Computed values

HSE06 gives LaCuCoP2 in I-4m2 a density of states within about 0.2 eV of the Fermi level of 0.340 states/eV per atom.
LDA gives Zr2FeIn (110) in P4/mmm (11.1 Å thick layer) a work function of 4.22 eV.
PBEsol gives a neutral vacancy on the B sublattice (4-fold site) in IrB3 in P-6m2 (iridium-rich, 72 atoms/cell) (remark: doubtful) a formation energy of 0.42 eV.
MACE-MPA-0+D3(BJ) (machine-learned potential) predicts that Cd3O2S in Cc has a volume of 18.9 Å³ per atom.